HSE06 gives a missing arsenic atom adjacent to a gallium-on-arsenic antisite in GaAs (gallium arsenide) (charge +2, spin 1/2, about Cs symmetry, nucleus: As with 4 Ga at 2.44 to 2.47 Å, 3.99 Å from the atom with the most spin, mean of 2 alike) (remark: probably depends on the cell's size; the isotropic part lacks core polarization; in a test radical the isotropic part was over 25% off the all-electron value) a ⁷⁵As isotropic hyperfine coupling constant a_iso of 45.6 MHz and a ⁷⁵As anisotropic hyperfine constant b (A∥ = a + 2b) of 26.7 MHz. DD-PBE0 on HSE06 geometries predicts that substitutional magnesium adjacent to substitutional arsenic in C (carbon) (Fd-3m, No. 227) (charge 0, spin 1/2, about C3v symmetry, nucleus: As with 3 C at 1.83 to 1.84 Å and 1 Mg at 2.19 Å, part of the defect and with the most spin) (remark: the isotropic part lacks core polarization) has a ⁷⁵As isotropic hyperfine coupling constant a_iso of 2438 MHz and a ⁷⁵As anisotropic hyperfine constant b (A∥ = a + 2b) of 103 MHz.